Computed values

O_i near SiO2/4H-SiC on the polar (0001) and (0001̄) faces (model 3), 0.7 Å into the amorphous SiO2 from interface 1, the Si face, (0001), of 4H-SiC against SiO2, bonded to 1 C + 1 Si at charge +2, bonded to 2 Si at charge -2 by HISS (remark: one site in one model; shallow levels aren't counted) => stable charge with the Fermi level at the VBM of 4H-SiC 2 e, stable charge with the Fermi level at the CBM of 4H-SiC 0.00 e